Simulation summary

Q: What does r²SCAN give for YbRhIn (Pnma)?
A: The avg. Bader vol. (Yb) is 16.6 Å³, the avg. Bader vol. (Rh) is 25.1 Å³ and the avg. Bader vol. (In) is 21.3 Å³.

Q: What does r2SCAN+rVV10 give for SrTa3Se6 (P6_3/mcm)?
A: The avg. Bader vol. (Sr) is 20.8 Å³, the avg. Bader vol. (Ta) is 14.4 Å³ and the avg. Bader vol. (Se) is 29.8 Å³.

Q: What does r2SCAN+U give for Fe4O5F3 (P-1)?
A: The avg. Bader vol. (Fe) is 7.5 Å³, the avg. Bader vol. (O) is 12.6 Å³ and the avg. Bader vol. (F) is 11.8 Å³.

Q: What does r²SCAN give for SrY8 (Fmmm)?
A: The avg. Bader vol. (Sr) is 24.5 Å³ and the avg. Bader vol. (Y) is 35.7 Å³.

Task: estimate the r²SCAN result for Ti5Ir6Cu (Immm).
Answer: avg. Bader vol. (Ti) 8.7 Å³, avg. Bader vol. (Ir) 20.0 Å³ and avg. Bader vol. (Cu) 11.5 Å³

Task: estimate the r2SCAN+rVV10 result for Sr2Au4GeSb3 (P-4m2).
Answer: avg. Bader vol. (Sr) 20.0 Å³, avg. Bader vol. (Au) 26.1 Å³, avg. Bader vol. (Ge) 21.4 Å³ and avg. Bader vol. (Sb) 26.0 Å³

Task: estimate the r2SCAN+rVV10 result for CePdCl6 (P-1).
Answer: avg. Bader vol. (Ce) 18.2 Å³, avg. Bader vol. (Pd) 16.9 Å³ and avg. Bader vol. (Cl) 28.8 Å³

Task: estimate the r²SCAN result for Pd5Pt2 (C2/m).
Answer: avg. Bader vol. (Pd) 14.4 Å³ and avg. Bader vol. (Pt) 16.5 Å³

Q: What does r²SCAN give for LaAg3Si2 (C2/m)?
A: The avg. Bader vol. (La) is 22.4 Å³, the avg. Bader vol. (Ag) is 19.0 Å³ and the avg. Bader vol. (Si) is 19.5 Å³.

Task: estimate the r²SCAN result for Cu5Au2Al2 (C2/m).
Answer: avg. Bader vol. (Cu) 13.2 Å³, avg. Bader vol. (Au) 21.3 Å³ and avg. Bader vol. (Al) 7.7 Å³

Task: estimate the r2SCAN+rVV10 result for ScSnSe3 (Cmc2_1).
Answer: avg. Bader vol. (Sc) 10.9 Å³, avg. Bader vol. (Sn) 20.1 Å³ and avg. Bader vol. (Se) 32.7 Å³

Task: estimate the r²SCAN result for ScTi2Pt9 (P4/mmm).
Answer: avg. Bader vol. (Sc) 9.1 Å³, avg. Bader vol. (Ti) 8.8 Å³ and avg. Bader vol. (Pt) 17.4 Å³

Q: What does r²SCAN give for Ca3Ni2Ge7 (Cmmm)?
A: The avg. Bader vol. (Ca) is 13.3 Å³, the avg. Bader vol. (Ni) is 15.3 Å³ and the avg. Bader vol. (Ge) is 22.2 Å³.

Q: What does r²SCAN give for Zn7Ga3 (C2/m)?
A: The avg. Bader vol. (Zn) is 15.1 Å³ and the avg. Bader vol. (Ga) is 17.1 Å³.

Q: What does r2SCAN+rVV10 give for RbBr2Cl (R3m)?
A: The avg. Bader vol. (Rb) is 28.1 Å³, the avg. Bader vol. (Br) is 33.2 Å³ and the avg. Bader vol. (Cl) is 31.0 Å³.

Q: What does r²SCAN give for VW8 (I4/mmm)?
A: The avg. Bader vol. (V) is 10.2 Å³ and the avg. Bader vol. (W) is 16.3 Å³.

Task: estimate the r²SCAN result for Co5Zn2AlB2 (P4/mbm).
Answer: avg. Bader vol. (Co) 12.1 Å³, avg. Bader vol. (Zn) 10.5 Å³, avg. Bader vol. (Al) 5.2 Å³ and avg. Bader vol. (B) 7.0 Å³

Task: estimate the r²SCAN result for Ca3Y4S8 (C2/m).
Answer: avg. Bader vol. (Ca) 13.0 Å³, avg. Bader vol. (Y) 15.0 Å³ and avg. Bader vol. (S) 31.1 Å³

Task: estimate the r²SCAN result for Sc3SeS2 (Immm).
Answer: avg. Bader vol. (Sc) 11.0 Å³, avg. Bader vol. (Se) 28.0 Å³ and avg. Bader vol. (S) 25.2 Å³

Task: estimate the r²SCAN result for Mn3RhSe6 (R3).
Answer: avg. Bader vol. (Mn) 11.4 Å³, avg. Bader vol. (Rh) 15.7 Å³ and avg. Bader vol. (Se) 25.9 Å³

Task: estimate the r²SCAN result for PdAg2Zn (P4/mmm).
Answer: avg. Bader vol. (Pd) 17.4 Å³, avg. Bader vol. (Ag) 16.3 Å³ and avg. Bader vol. (Zn) 12.7 Å³

Q: What does r²SCAN give for CsGeF5 (Imma)?
A: The avg. Bader vol. (Cs) is 34.0 Å³, the avg. Bader vol. (Ge) is 5.6 Å³ and the avg. Bader vol. (F) is 15.7 Å³.

Task: estimate the r²SCAN result for Y3CBi (P4/mbm).
Answer: avg. Bader vol. (Y) 17.5 Å³, avg. Bader vol. (C) 20.0 Å³ and avg. Bader vol. (Bi) 46.2 Å³

Q: What does r²SCAN give for W6AlGe (Pm-3)?
A: The avg. Bader vol. (W) is 17.0 Å³, the avg. Bader vol. (Al) is 5.8 Å³ and the avg. Bader vol. (Ge) is 14.8 Å³.